First-principles data

1. w-AlN, V_Al-Y_Al pair, charge -1, spin 1, about Cs symmetry, nucleus: N with 4 Al at 1.88 to 1.89 Å, 2.89 Å from the atom with the most spin, mean of 2 alike: r2SCAN on HSE06 geometries (remark: in a test radical the isotropic part was over 25% off the all-electron value) ¹⁴N Fermi contact hyperfine constant 1.91 MHz, nitrogen-14 anisotropic hyperfine parameter (A∥ − a)/2 1.01 MHz
2. wurtzite GaN, In_Ga-Cd_Ga pair, charge 0, spin 1/2, about Cs symmetry, nucleus: N with 3 Ga at 1.94 to 1.95 Å and 1 Cd at 2.25 Å, with the most spin: r2SCAN on HSE06 geometries (remark: in a test radical the isotropic part was over 25% off the all-electron value) ¹⁴N Fermi contact hyperfine constant 24.7 MHz, nitrogen-14 anisotropic hyperfine parameter (A∥ − a)/2 18.2 MHz